Simulation summary

DD-r²SCANH with spin-orbit coupling run on 2H-molybdenum(IV) sulfide (P63/mmc) finished: theoretical band gap = 1.41 eV